Simulation summary

With DD-PBE0 on HSE06 geometries, we obtain for the Ga-Ga pair (GaIn–GaIn) in bixbyite In2O3 (charge +1, spin 1/2, on the In site with 6 O at a mean 2.18 Å and the In site with 6 O at a mean 2.19 Å, about C1 symmetry, nucleus: In with 6 O at 2.13 to 2.21 Å, 2.19 Å from the atom with the most spin) an indium-115 quadrupole coupling constant eQV_zz/h of -93.5 MHz and a site spin magnetisation (Voronoi-cell integration) of -0.008 electrons.